First-principles data

Crystal & Symmetry & Case & Functional & Result \\
\hline
Ba$_{2}$SrGe$_{2}$ & P2$_{1}$/c & - & DFT-r2SCAN & volume per atom 35.9 Å³ per atom \\
Zn$_{3}$InAlN$_{4}$ & P3m1 & - & DFT-r2SCAN & formation enthalpy -0.32 eV atom⁻¹ \\
NaSrP & P4/nmm & - & the relaxation of a second structure type (r2SCAN) & DFT energy gap in the C1_b (MgAgAs-type) structure 2.05 eV \\
AlTiReO6 & Cmmm & - & r2SCAN+U & calculated density 6.57 g cm⁻³; formation energy ΔE$_{cp}$ relative to the most competing phases 38 meV atom⁻¹; total density of states (TDOS) at E$_{F}$ 0.18 per eV per atom \\
Zr6MnRu3Ga2O2 & R-3m & double counting: fixed, bands: r2scan, kelvin: 600 & r2SCAN+DMFT at 600 K with a fixed double counting, paramagnetic & charge gap of the paramagnetic DMFT solution 0.0 eV; DMFT mass enhancement 1.49; Sommerfeld constant per formula unit calculated within DMFT 42.6 mJ/(mol K²); largest long-time local moment (z component, paramagnetic DMFT) 1.17 μB; largest single-axis instantaneous local moment from dynamical mean-field theory 2.35 μB \\
Mn$_{2}$Nb$_{5}$O$_{4}$ & I4/mmm & double counting: following, bands: pbesol, kelvin: 600 & PBEsol+DMFT at 600 K, paramagnetic & charge gap of the paramagnetic DMFT solution 0.0 eV; DMFT mass enhancement 1.28; Sommerfeld constant per formula unit calculated within DMFT 12.5 mJ/(mol K²); long-lived local magnetic moment (DMFT) 0.31 μB; instantaneous local moment from dynamical mean-field theory 1.85 μB \\
K2Nb3SbO11 & P1 & - & DFT-r2SCAN & volume per atom 12.5 Å³ per atom \\
K3BiTe3 & P213 & - & DFT-HSE06 & theoretical energy band gap 2.15 eV \\